DFT results

Within DFT (r2SCAN), the PrAl2Si2(10-11) surface [P-3m1, no. 164] is found to have a surface energy γ of 0.81 J/m².